Task: estimate the r²SCAN result for cubic MgZrCu2 (space group Fm-3m, no. 225).
Answer: density ρ 6.30 g/cc, energy above the lowest-energy combination of other phases -32 meV per atom, energy of cohesion 3.98 eV/atom and electronic DOS g(EF) 0.39 per eV per atom

Q: What does GGA-PBE give for tetragonal ZnB2O4 (space group I-4, no. 82)?
A: The density ρ is 4.19 g/cc, the energy above the lowest-energy combination of other phases is 45 meV per atom and the energy of cohesion is 5.83 eV/atom.
In experiments on ZnB2O4 (phase not stated), the density is 4.2 g/cm³ (single crystal).

Q: What does r²SCAN+U+rVV10 give for orthorhombic SrLaMnO4 (space group Cmmm, no. 65)?
A: The density ρ is 6.09 g/cc, the energy above the lowest-energy combination of other phases is -6 meV per atom and the electronic DOS g(EF) is 0.07 per eV per atom.

Task: estimate the r²SCAN result for tetragonal CaPbTi2O6 (space group P4mm, no. 99).
Answer: density ρ 5.92 g/cc, energy above the lowest-energy combination of other phases 33 meV per atom and energy of cohesion 6.09 eV/atom

Task: estimate the GGA-PBE result for hexagonal ZrRh3B2 (space group P6/mmm, no. 191).
Answer: density ρ 9.16 g/cc, energy above the lowest-energy combination of other phases 83 meV per atom, energy of cohesion 6.61 eV/atom and electronic DOS g(EF) 0.41 per eV per atom

Q: What does GGA-PBE give for cubic TbTmF6 (space group Fm-3m, no. 225)?
A: The density ρ is 4.43 g/cc and the energy above the lowest-energy combination of other phases is 6 meV per atom.

Task: estimate the r²SCAN+rVV10 result for orthorhombic BaGeF4 (space group Aem2, no. 39).
Answer: density ρ 4.90 g/cc and energy of cohesion 4.93 eV/atom

Task: estimate the r²SCAN result for tetragonal Pd3Sb (space group I4/mcm, no. 140).
Answer: density ρ 11.05 g/cc, energy of cohesion 4.07 eV/atom and electronic DOS g(EF) 0.569 per eV per atom

Q: What does r²SCAN give for KMgBe3F9 (space group R3)?
A: The density ρ is 2.18 g/cc, the energy above the lowest-energy combination of other phases is 49 meV per atom and the energy of cohesion is 5.07 eV/atom.

Task: estimate the r²SCAN+rVV10 result for Rb2CrF6 (space group C2/m).
Answer: density ρ 4.13 g/cc and energy of cohesion 4.27 eV/atom

Task: estimate the r²SCAN+U result for KVTcO5 (space group C2/c).
Answer: density ρ 4.07 g/cc and energy above the lowest-energy combination of other phases 14 meV per atom

Q: What does r²SCAN give for hexagonal CaHgZn (space group P63/mmc, no. 194)?
A: The density ρ is 7.34 g/cc, the energy above the lowest-energy combination of other phases is 15 meV per atom, the energy of cohesion is 1.78 eV/atom and the electronic DOS g(EF) is 0.48 per eV per atom.

Q: What does r²SCAN give for CeIr4Al4 (space group P4/nmm)?
A: The density ρ is 11.62 g/cc, the energy above the lowest-energy combination of other phases is -2 meV per atom, the energy of cohesion is 6.21 eV/atom and the electronic DOS g(EF) is 0.43 per eV per atom.

Q: What does r²SCAN give for SrLuRu4Ge4 (space group P4/mmm)?
A: The density ρ is 8.69 g/cc, the energy above the lowest-energy combination of other phases is 3 meV per atom, the energy of cohesion is 5.27 eV/atom and the electronic DOS g(EF) is 0.50 per eV per atom.

Task: estimate the GGA-PBE result for Li3Ni8B6 (space group C222).
Answer: density ρ 5.32 g/cc, energy above the lowest-energy combination of other phases 77 meV per atom, energy of cohesion 4.99 eV/atom and electronic DOS g(EF) 0.51 per eV per atom

Task: estimate the r²SCAN result for hexagonal Si5O7(BO3)2 (space group P-6, no. 174).
Answer: density ρ 1.61 g/cc, energy above the lowest-energy combination of other phases 34 meV per atom and energy of cohesion 6.50 eV/atom

Q: What does r²SCAN give for cubic TiFe3 (space group Fm-3m, no. 225)?
A: The density ρ is 7.19 g/cc, the energy of cohesion is 4.79 eV/atom and the electronic DOS g(EF) is 0.655 per eV per atom.

Q: What does r²SCAN give for triclinic Rb4Pb2Zr3O7 (space group P-1, no. 2)?
A: The density ρ is 4.62 g/cc, the energy above the lowest-energy combination of other phases is 41 meV per atom and the energy of cohesion is 5.32 eV/atom.

Q: What does r²SCAN+rVV10 give for CsGeBr3 (space group P212121)?
A: The density ρ is 4.22 g/cc, the energy above the lowest-energy combination of other phases is 19 meV per atom and the energy of cohesion is 3.08 eV/atom.

Task: estimate the GGA-PBE result for triclinic Nb3S5 (space group P1, no. 1).
Answer: density ρ 4.94 g/cc, energy above the lowest-energy combination of other phases -13 meV per atom, energy of cohesion 5.70 eV/atom and electronic DOS g(EF) 0.07 per eV per atom

Q: What does r²SCAN+U give for rhombohedral LiMoO2 (space group R-3m, no. 166)?
A: The density ρ is 5.53 g/cc and the energy above the lowest-energy combination of other phases is -40 meV per atom.

Task: estimate the r²SCAN result for triclinic LiWS2 (space group P-1, no. 2).
Answer: density ρ 6.78 g/cc, energy above the lowest-energy combination of other phases 106 meV per atom and energy of cohesion 4.83 eV/atom

Q: What does GGA-PBE give for monoclinic K2NaBP2 (space group C2/m, no. 12)?
A: The density ρ is 1.74 g/cc, the energy above the lowest-energy combination of other phases is -8 meV per atom and the energy of cohesion is 3.08 eV/atom.

Task: estimate the r²SCAN+rVV10 result for rhombohedral GdTi3Te6 (space group R-3, no. 148).
Answer: density ρ 6.11 g/cc, energy above the lowest-energy combination of other phases 51 meV per atom, energy of cohesion 4.42 eV/atom and electronic DOS g(EF) 0.18 per eV per atom

Q: What does r²SCAN give for tetragonal RbCuI2 (space group I-4m2, no. 119)?
A: The density ρ is 4.81 g/cc, the energy above the lowest-energy combination of other phases is 37 meV per atom and the energy of cohesion is 2.72 eV/atom.

Q: What does r²SCAN give for orthorhombic LiSrAs (space group Pnma, no. 62)?
A: The density ρ is 4.04 g/cc, the energy above the lowest-energy combination of other phases is -69 meV per atom and the energy of cohesion is 3.29 eV/atom.

Q: What does r²SCAN+rVV10 give for monoclinic KB3O5 (space group P21/c, no. 14)?
A: The density ρ is 2.59 g/cc and the energy of cohesion is 6.38 eV/atom.

Q: What does r²SCAN give for K2PtH4 (space group I4/mmm)?
A: The density ρ is 3.62 g/cc, the energy above the lowest-energy combination of other phases is -37 meV per atom and the energy of cohesion is 2.88 eV/atom.

Q: What does GGA-PBE give for U4Pd7Ga6 (space group Im-3m)?
A: The density ρ is 10.93 g/cc, the energy above the lowest-energy combination of other phases is 136 meV per atom, the energy of cohesion is 4.29 eV/atom and the electronic DOS g(EF) is 1.78 per eV per atom.

Task: estimate the r²SCAN+U+rVV10 result for tetragonal Mn2ThSi4O12 (space group P4/nbm, no. 125).
Answer: density ρ 4.77 g/cc

Q: What does vdW-DF-cx give for Cu3NbSe4 (space group P-42m)?
A: The density ρ is 5.89 g/cc.

Task: estimate the r²SCAN result for cubic InTaO3 (space group Pm-3m, no. 221).
Answer: density ρ 8.68 g/cc, energy of cohesion 6.06 eV/atom and electronic DOS g(EF) 0.09 per eV per atom